DFT results

Crystal & Symmetry & Theory & ΔE$_{f}$ [eV/atom] \\
\hline
MgRh$_{3}$ & I4/mmm, No. 139 & DFT-r2SCAN & -0.23 \\